First-principles data

r2SCANh run on AgSe4TlZn2 (No. 121) finished: magnetization M = 0.00 μB per atom
r2SCAN+rVV10 run on MnSe16TaW6 (No. 38) finished: magnetization M = 0.00 μB per atom